First-principles data

reaction MoCpN(CO)2* → MoCpN(CO)* + CO* on Mo(110) / rev-vdW-DF2 / Mo-C distance in the transition state (breaking bond) 2.70 Å / magnitude of the transition state's imaginary frequency (rigid slab) 131 cm-1 / net Bader charge on the adsorbate in the transition state -2.61 e / zero-point correction to the forward barrier -0.04 eV